{"compound": "Lu2MgTe4", "space_group": "P2/m", "method": "r2SCAN+rVV10", "mean atomic volume [A^3/atom]": 30.6}
{"compound": "CuBS2", "space_group": "I-42d", "method": "r2SCANh", "mean atomic volume [A^3/atom]": 14.1}
{"compound": "AlTcPr", "space_group": "Imma", "method": "r²SCAN", "mean atomic volume [A^3/atom]": 20.1}
{"compound": "Cu2CdSiSe2S2", "space_group": "C2", "method": "r2SCAN+rVV10", "mean atomic volume [A^3/atom]": 20.4}
{"compound": "AuK2Sb", "space_group": "Cmcm", "method": "r2SCAN+rVV10", "mean atomic volume [A^3/atom]": 32.9}
{"compound": "ZnIrTi", "space_group": "P-3m1", "method": "r²SCAN", "mean atomic volume [A^3/atom]": 14.3}
{"compound": "Mg5Se4S", "space_group": "R-3m", "method": "r2SCAN+rVV10", "mean atomic volume [A^3/atom]": 19.7}
{"compound": "AuNi4Sc", "space_group": "F-43m", "method": "r²SCAN", "mean atomic volume [A^3/atom]": 12.9}
{"compound": "Ga2SbAs", "space_group": "I-42d", "method": "HSE06+D3", "mean atomic volume [A^3/atom]": 24.7}
{"compound": "normal spinel manganese gallate", "method": "r2SCAN+U", "mean atomic volume [A^3/atom]": 10.8}
{"compound": "AlMg2AsN4", "space_group": "Pmn2_1", "method": "HSE", "mean atomic volume [A^3/atom]": 11.5}
{"compound": "NbTiCaSrO6", "space_group": "F-43m", "method": "r2SCAN+rVV10", "mean atomic volume [A^3/atom]": 12.2}